Calculated properties

- dried a-SiO2 with strained, exposed Si atoms and 1.4 free OH groups per nm², O atom (bonded to C and Si; accepting an H bond from O; one of 3 alike) of intact adsorbed (3-aminopropyl)triethoxysilane, surface coverage 0.69 nm⁻²: HSE06 ΔSCF on r2SCAN+rVV10 geometries (remark: not checked against measurements; one small patch, and a learned potential made the glass; the surface is metastable, as it has a lower form) core-level O 1s binding-energy shift (relative to O bonded to C and Si in gaseous APTES) 0.89 eV
- amorphous InGaZnO4 with an amorphous Al2O3 overlayer, O atom (bonded to 1 H at 1.00 Å, 1 Ga at 1.90 Å and 1 Zn at 1.95 Å; bonded to the added H; 1.5 Å into the amorphous InGaZnO4 from the interface) at an O vacancy with added 2 H (charge +2; 1.7 Å into the amorphous InGaZnO4 from the interface) in a stack: HSE06 ΔSCF (remark: atoms' shifts narrowly missed their lab check; one small model of the interface) core-level O 1s binding-energy shift (relative to the same atom without the defect) 2.76 eV
- rutile TiO2(110) slab chlorinated to 2.6 terminal Cl and 2.6 bridging Cl per square nanometer, etch step *TiCl + *O + HF(g) + H2O(g) → *TiCl-F + *O-H + H2O(g) (HF splitting its H-F bond over TiCl and O, with H2O as the proton's relay), 1.15 nm² supercell: rev-vdW-DF2//r2SCAN+rVV10 (remark: not checked against measurements; includes the strain of a crowded layer; other bonds change too; sensitive to the slab's thickness) reaction energy (from the separated reactants to the separated products) -1.10 eV
- cubic CdTe, H interstitial, spin state with total moment 1 μB for defect charge 0 and 0 μB for defect charge -1: HSE06 + one-dimensional multiphonon theory (remark: one charge is never the lowest (negative U); one vibration describes it poorly; from an extrapolated curve; such values missed their lab check badly, and real capture can be far faster) direct multiphonon capture cross-section at 300 K (hole capture at charge -1) 1.8e-14 cm², direct multiphonon capture cross-section at 150 K (hole capture at charge -1) 1.3e-14 cm², direct multiphonon capture cross-section at 450 K (hole capture at charge -1) 1.9e-14 cm², direct multiphonon capture coefficient at 300 K (hole capture at charge -1) 2.4e-07 cm³/s, activation energy of the capture cross-section near 300 K (hole capture at charge -1) 0.01 eV
- gaseous AsH, name: arsenic monohydride: binary-encounter-Bethe (BEB) theory on G0W0 levels//ωB97X-D3(BJ) (remark: not checked against measurements) electron energy at the peak of the ionization cross section 52 eV
- clean β-Ga2O3(010), ligand transfer O* + COF2 → O-COF* + F*, which hands F to a top Ga atom (originally bonded to 3 O), 1.37 nm² supercell: RPBE//r2SCAN+rVV10 (remark: not checked against measurements; the surface is metastable, as it has a lower form) adsorption energy before reaction (negative if bound) 0.02 eV, reaction energy (from the separated reactants to the product) -2.58 eV
- Si3Ge (P-4m2) with S on 2.08% of the Si sites (7.5×10²⁰ cm⁻³), ordered alloy, periodic array of neutral dopants, site beside 2 Si and 2 Ge, at the undoped r2SCAN lattice, site symmetry mm2, no spin-orbit coupling: TASK on r2SCAN geometries (remark: not checked against measurements; another form is close in energy, and other methods may prefer it; its carriers are neither clearly free nor bound) energy of the conduction valley at 0.33 of the way from Γ to Z relative to the band edge (undoped host) 0.254 eV
- Mo (Im-3m), cleavage fracture on a (100) plane decorated with Zr_Mo substitutional defects, Zr coverage 2.52 atoms nm⁻² or 1 per 4 primitive 1×1 cells, no net cell charge, cleavage through a 1.58 Å interlayer gap: r2SCAN+rVV10 on r2SCAN geometries (remark: not checked against measurements; r2SCAN probably overstates the clean faces' magnetism) relaxed work of separation (both faces together) 7.00 J/m²